Calculated properties

Compound & Symmetry & System & Theory & Remark & Result \\
\hline
ZnInGaO4 & R3m & Pb on Ga's site & r2SCAN with HSE06 band edges & a further charge may be stable; this method missed its lab check & upper limit of the stable charge-state range 1 e; lowest stable charge state q 0.00 e \\
Hf0.5Zr0.5O2:Ce (Pca2₁, Ce on 6.25% of cation sites) & - & (111) film, -2% biaxial strain, Hf15Zr15Ce2O64 SQS cell, single domain, axis 1 = long axis, axis 3 ∥ P (fluorite reference) & r2SCAN & not checked against measurements & e33 -1.73 C/m2; e31 -1.39 C/m2; e32 -1.69 C/m2; e15 -0.15 C/m2; e24 0.75 C/m2 \\
the gas-phase dissociative electron attachment e⁻ + VO(OiPr) → VO + OiPr⁻ & - & - & ωB97M-V//ωB97X-D3(BJ) & not checked against measurements & reaction threshold energy from thermochemistry at 0 K 2.36 eV \\
V_Al on the Al–Lu-terminated L1_2 Al3Lu(100) surface & - & without reconstruction, thermodynamically most stable termination & r2SCAN & this method missed its lab check on pure metals' adatoms; uses lower magnetic states in which it wasn't relaxed & Em 2.67 eV; diffusion activation energy Q = E_f + Em, stoichiometric crystal at 300 °C 3.94 eV \\
non-crystalline In–Ga–Zn oxide with [In]:[Ga]:[Zn] = 2:3:1 & - & O atom (of those within 4 Å) whose 1s level changes most at an O vacancy (charge +2) & HSE06 ΔSCF on r2SCAN geometries & not checked against measurements; a learned potential made the glass; some sites include a lasting rearrangement of the glass & 1-sigma scatter of the oxygen 1s core-electron binding energy shift (ΔCEBE) across 7 sites 0.40 eV \\
silver & No. 225 & In-Rh complex formed by replacing two Ag atoms with one In and one Rh, supercell of 108 sites, pair distance 2.74 Å, ideal sites 2.90 Å apart, 4 shared host neighbours & r2SCAN & this method missed its lab check on indium's pairs in Cu and Ag & pair binding energy (positive when binding is favorable) 0.213 eV \\
gas-phase dissociative electron attachment e⁻ + PH2(NHMe) → PH2 + NHMe⁻ & - & - & PBE0-D3(BJ)//ωB97X-D3(BJ) & not checked against measurements & reaction threshold energy from thermochemistry at 0 K 2.67 eV \\
vitreous Ta2O5 & - & reaction Ta-O + NH3 → Ta-NH2 + H-O of one molecule with one Ta-O bond, one site picked for a low-lying product, d(Ta–O) = 1.92 Å, ∠Ta–O–Ta = 153°, attacked Ta bound to 5 O, leaving O to 2 Ta & transition-state theory on r2SCAN+rVV10 & not checked against measurements; a learned potential made the glass; may be several orders of magnitude too high; the search is unsure in glasses with a metal; the attacked bond doesn't fully break; no tunnelling or back reaction & common logarithm of the rate constant in s⁻¹ at T = 25 °C, given a molecule neighboring the bond -13.9; log10 per-bond rate (s⁻¹, equilibrated with 1 bar of gas, 25 °C) -13.9 \\
clean tungsten (110) surface & - & reaction MoCl5 → MoCl4* + Cl* at a full inhibitor layer of benzaldehyde (bound by benzaldehyde → C7H5O* + ½ H2; 2.0 per nm²), 1.48 nm² surface unit cell & r2SCAN+rVV10 & not checked against measurements; an unconfirmed saddle; other bonds change too; the inhibitors move aside, over an unknown barrier & ΔE‡ relative to the separated reactants -0.96 eV; activation energy from the adsorbed state 1.43 eV; increase in TS energy caused by the inhibitor, relative to the uninhibited surface, each at its best site 5.80 eV \\
Li + S system (two neutral atoms in free space) & - & most stable electronic state found, E = 0 for the dissociated atoms & scalar-relativistic MP2 & not checked against measurements & interaction energy at a separation of 1.3 Å 4.029 eV; interaction energy at a separation of 1.4 Å 1.735 eV; interaction energy at a separation of 1.5 Å 0.138 eV; interaction energy at a separation of 1.6 Å -0.941 eV \\
monoclinic ZrO2 & P21/c & N on O's site, charge +2, spin 1/2, on the O site with 3 Zr at a mean 2.09 Å, about C1 symmetry, nucleus: O with 3 Zr at 2.07 to 2.18 Å, 2.63 Å from the atom with the most spin & PBEsol on HSE06 geometries & the sign means little, as η is near 1 & ¹⁷O nuclear quadrupole coupling e²Qq/h 0.44 MHz \\
molybdenum phosphide & No. 187 & self-supporting film (orientation (0001), thickness 0.8 nm), 5-atomic-layer slab, Mo termination on both surfaces, ordered F overlayer adsorbed on the upper one at a coverage of 5.5 atoms/nm², 300 K, current ∥ [11-20] & PBEsol + non-self-consistent spin-orbit coupling on rescaled r2SCAN geometries & not checked against measurements & G_ball/W 6.94 G₀/nm; ballistic Landauer conductance per cross-sectional area G/A 0.681 ×10¹⁵ S/m²; ratio of ballistic conductance per cross-sectional area to that of the bulk 1.09; (σ/τ)/(σ/τ)_bulk at equal constant τ 0.468 \\
clean (111) surface of platinum & - & one impact of a neutral 4 eV Xe atom, incidence angle 45° from the surface normal, impact parameters 1.59 and 1.69 Å to two top-layer Pt atoms, slab at 0 K, depth measured from the topmost host atom, positive inward & r2SCAN molecular dynamics & one trajectory, not a mean & E_kin of the projectile at 143.3 fs 2.13 eV; E_kin of the projectile at 173.3 fs 1.98 eV; E_kin of the projectile at 245.3 fs 2.39 eV; E_kin of the projectile at 281.3 fs 2.46 eV; E_kin of the projectile at 317.3 fs 2.46 eV; E_kin of the projectile at 389.3 fs 2.40 eV \\
one Au atom on free-standing pristine monolayer h-BN, at 6% biaxial tension & - & at the transition state for passing through & r2SCAN+rVV10 & - & sheet deformation energy 7.87 eV \\
amorphous In-Ga-Zn oxide (In:Ga:Zn = 1:1:4) & - & Ga atom (bonded to 4 O; 3.57 Å from the defect) at an O vacancy holding one H (charge +1; as H on metal; the missing O was bonded to 1 In, 1 Ga and 2 Zn; nearest metals Ga at 1.9 Å, Zn at 2.0 Å, In at 2.5 Å, Zn at 2.6 Å and Zn at 3.3 Å) & r2SCAN & such values missed their lab check; a learned potential made the glass & ⁷¹Ga quadrupolar coupling constant C_Q 11.4 MHz; ηQ 0.59 \\
amorphous SiO2 with 4.1 OH per nm² & - & tricarbonyl(trimethylenemethane)ruthenium adsorbed on a full inhibitor layer of pivalic acid (bound by tBuCOOH + OH* → C5H9O2* + H2O; 2.8 per nm²), less one molecule per cell,, 1.45 nm² cell & transition-state theory on r2SCAN+rVV10 & not checked against measurements; one patch of a glass that a learned potential made; the slab has a lower form; with estimated vibrations & Arrhenius activation energy of molecular desorption at 250 °C 0.60 eV; log10 A (s⁻¹), molecular desorption, 250 °C 17.6; common logarithm of k_des in s⁻¹ for the molecularly adsorbed species leaving intact at 150 °C 10.3; common logarithm of k_des in s⁻¹ for the molecularly adsorbed species leaving intact at 250 °C 11.7; common logarithm of k_des in s⁻¹ for the molecularly adsorbed species leaving intact at 350 °C 12.7 \\
CH2F2 adsorbate on a distorted, bare cubic TaN(100) slab & - & associative (non-dissociative) adsorption at 0.65 nm⁻² & rev-vdW-DF2 & the same calculation in r2SCAN+rVV10 missed its lab check; the thin slab distorts; the surface is metastable, as it has a lower form & adsorbate binding energy Eb (more negative = stronger binding) -0.41 eV \\
zb-AlN:Nd with Nd on 25% of cation sites & - & zero stress, one Al36Nd12N48 special quasirandom structure (SQS) & PBEsol & not checked against measurements & a lattice parameter 4.629 Å \\
ZrN & Fm-3m & Ag migration by the vacancy mechanism, on N's site, paired with a vacancy of N & r2SCAN & not checked against measurements & impurity–vacancy binding energy (positive if attractive) 0.05 eV \\
amorphous SiO2 on rutile SnO2(101) & - & O atom (bonded to 3 Sn at 2.06 to 2.07 Å; 5.8 Å into the rutile SnO2 from the interface) in a stack & PBEsol ΔSCF on HSE06 geometries & atoms' shifts narrowly missed their lab check; one small model of the interface & core-level O 1s binding-energy shift (relative to the mean line inside the rutile SnO2) 0.02 eV; initial-state part of the O 1s shift (relative to the mean line inside the rutile SnO2) 0.01 eV; final-state (screening) part of the O 1s shift (relative to the mean line inside the rutile SnO2) 0.01 eV \\
dimerized Si(100)-(2×1) surface saturated with one H atom per dimer atom & - & reaction Si-H* + Ru(EtCp)(dmpd) → Si-Ru(EtCp)* + Hdmpd (Ru(EtCp)(dmpd) = (2,4-dimethylpentadienyl)(ethylcyclopentadienyl)ruthenium), 1.18 nm² surface unit cell & HSE06-D3(BJ)//r2SCAN+rVV10 & not checked against measurements & ΔE_rxn (separated reactants → adsorbed products) -0.78 eV; reaction energy to the fully separated products, referenced to the separated reactants 0.95 eV; E_des of the gaseous product 1.73 eV \\
non-crystalline In–Ga–Zn oxide with [In]:[Ga]:[Zn] = 3:1:2 & - & O atom (of a hydroxyl; neighbours Zn at 1.99 Å (which has 4 O), In at 2.16 Å (6 O), Ga at 2.30 Å (5 O); H at 0.973 Å; 0.97 Å from the defect) at interstitial H (charge +1; as a hydroxyl; nearest metals Zn at 2.5 Å, In at 2.7 Å, Ga at 2.8 Å, Ga at 3.0 Å and In at 3.1 Å) & r2SCAN & not checked against measurements; a learned potential made the glass; the structure isn't a minimum in HSE06; without the cell's charged background, about 0.2 eV higher per unit of positive charge; with the core hole its sign may differ & initial-state O 1s core-level binding energy shift relative to the O average in the defect-free film 1.06 eV; initial-state O 1s core-level binding energy shift relative to the same atom in the defect-free structure 1.54 eV \\
Ge(100)-p(2×2) (clean, buckled dimers) & - & O atom (bonded to C, and to Ge of the surface; accepting an H bond from O) of intact adsorbed acetylacetone (enol), adsorbate coverage of 0.78 per nm² & r2SCAN ΔSCF on r2SCAN+rVV10 geometries & not checked against measurements & shift in oxygen 1s binding energy from that of oxygen bonded to carbon in acetylacetone vapor -1.21 eV; initial-state part of the O 1s shift (relative to O bonded to C in gaseous Hacac) 0.98 eV; final-state (screening) part of the O 1s shift (relative to O bonded to C in gaseous Hacac) -2.19 eV \\
hydroxylated cubic bixbyite Y2O3(111) (3.1 bridging OH/nm²) & - & surface Y atom (bonded to 6 O, and to Cl of the adsorbate; 1.2 Å below the adsorbate-free surface's top heavy atom) beside the adsorbed product of the step O-H* + HfCl4 → O-HfCl3* + HCl, adsorbate coverage of 0.52 per nm² & HSE06 ΔSCF on r2SCAN+rVV10 geometries & its lab check passed, but had no case like this; the product may have lower forms; less sure for a transition metal in a compound & Y 3d5/2 chemical shift referenced to the substrate's own Y 3d5/2 line 0.78 eV \\
Pca2₁ HfO2 with 3.12% Mg on cation sites, compensated by vacancies on 1.56% of O sites & - & biaxially strained (-2%) (001) film, single Hf31MgO63 SQS, coherent polarization reversal, O-crossing path through Pbcm (cation planes traversed) & PBEsol & not checked against measurements & polarisation switching barrier 139.2 meV per formula unit; end-point energy difference of the switching path (final minus initial) at fixed dopant arrangement -0.1 meV per formula unit; half of the polarisation reversal 2P_s along the c-axis 65.7 μC/cm2 \\
the gas-phase dissociation Nb(NtBu)H2 → NbH2 + NtBu & - & - & PBE0-D3(BJ)//ωB97X-D3(BJ) & not checked against measurements & ΔE_diss(0 K) 5.49 eV \\
Si3Ge (P-4m2) with a substitutional B concentration of 2.5×10²⁰/cm³ (2.08% of Ge lattice sites) & - & ordered alloy, periodic dopants (q = 0, site sym. -42m), undoped r2SCAN cell & r2SCAN & not checked against measurements & mean nearest-neighbour distance of boron 2.087 Å; off-site displacement of the boron atom 0.00 Å; ⟨dNN⟩ of the replaced atom in the pure host 2.396 Å \\
cobalt monosilicide & No. 198 & self-supporting film (orientation (100), thickness 1.1 nm), 20-atomic-layer slab, both surfaces Co/Si-terminated and cut 0.87 Å above the next Co/Si layer, ordered O adlayer on the top surface at 5.2 atoms/nm² & r2SCAN & magnetic here, unlike the bulk, perhaps spuriously & N(EF) per atom of the conductor 0.286 states/(eV atom) \\
polar orthorhombic (Pca21) ZrO2 with N on 3.12% of the anion sites and compensating vacancies on 1.56% of the O sites & - & stress-free, Zr32O61N2 cell & LDA & - & average clamped static dielectric constant 24.6; static dielectric constant along the long a axis at fixed strain 21.4; clamped static relative permittivity along b 26.0; low-frequency dielectric constant along [001], the polar axis, at constant strain 26.4 \\
TaSi2 growth on the Si-terminated TaSi2(10-12) surface by thermal ALD with sequential pulses of Ta(N(CH3)2)5 and then SiH3CH3 & - & doses: 10 Pa for 2 s then 100 Pa for 10 s, with 5 s purges & a mean-field microkinetic model on rev-vdW-DF2 (worse than guessing on published processes) & this model missed its lab check; the model has no sink for the precursor's carbon, so any that stays limits growth; saturation is unsure, as dense layers rebuild the surface; no growth of TaSi2, with solid SiC favoured; that may be false, as this functional puts deposition too far uphill & net Si gain per ALD cycle at a substrate temperature of 300 °C 0.00 atoms/nm²; net Ta gain per ALD cycle at a substrate temperature of 300 °C 0.00 atoms/nm²; net Si gain per ALD cycle at a substrate temperature of 400 °C 0.00 atoms/nm²; net Ta gain per ALD cycle at a substrate temperature of 400 °C 0.00 atoms/nm² \\
Cl at the Σ3 (112)[1-10] symmetric tilt grain boundary in fcc Rh & - & one solute atom per 0.71 nm² & RPBE & the same calculation in r2SCAN missed its lab check & solute binding energy at the most stable site relative to a substitutional site in bulk Rh, negative if bound -1.04 eV \\
gaseous (CF3)2CFCO & - & - & ωB97M-V//ωB97X-D3(BJ) & not checked against measurements & adiabatic ionization energy 8.42 eV \\